Calculated properties

Crystal & System & Functional & Remark & ¹⁷O quadrupolar coupling constant C_Q [MHz] \\
\hline
amorphous InGaZnO4 of low density (5.53 g/cm³) & O atom (bonded to 2 Ga and 1 Zn; 2.89 Å from the defect) at interstitial H (charge +1; as a hydroxyl; nearest metals Ga at 2.3 Å, Zn at 2.6 Å, Zn at 2.7 Å, Ga at 2.9 Å and In at 3.1 Å) & LAK on r2SCAN geometries & such values missed their lab check; a learned potential made the glass & 4.88 \\